Crystal; Symmetry; Theory; Result
AuInTe4; C2/m; hybrid DFT (HSE06); computed band gap 0.00 eV
Hf3TaPd2Sb6; Fmm2; DFT (r2SCAN); "density of states within about 0.4 eV of the Fermi level 0.487 states/eV per atom; highest zone-centre vibration of the computed cell 195.2 cm⁻¹; energy of mixing from Ta2PdSb3 and Hf2PdSb3 in the P-4m2 structure 3.262 meV/atom"